DFT results

## a-InGaZnO4 model prepared by cooling at 270 K/ps, O atom (bonded to 2 In and 1 Ga; 3.71 Å from the defect) at an O vacancy (charge 0; the missing O was bonded to 2 In and 2 Zn; nearest metals Zn at 1.7 Å, In at 1.9 Å, In at 2.1 Å, Zn at 2.6 Å and Zn at 3.2 Å)
HSE06 on r2SCAN geometries results
remark: such values missed their lab check; a learned potential made the glass
¹⁷O quadrupolar coupling constant C_Q: 5.64 MHz